First-principles data

r2SCAN gives ordered Zr₀.₄Ti₀.₆ (Cm) (remark: doubtful: the average over energy may be far from the value at the Fermi level itself, and can even change the other way) an average DOS within approximately ±0.4 eV of the Fermi level of 1.095 states/eV per atom.

r2SCAN+D3(BJ) predicts that a two-dimensional structure of ordered Hf₀.₂₅Zr₀.₅Ti₀.₂₅Se₂ (P2/m) (2 layers) has a cleaving energy of 0.4 J m-2.

r2SCAN gives a neutral Y vacancy in YB6 (Pm-3m) (28-atom cell, Y-rich) (remark: doubtful) a formation enthalpy of 3.0 eV.

HSE06@PBE gives Al₄BSb₅ (Imm2) a calculated bandgap energy of 1.0 eV.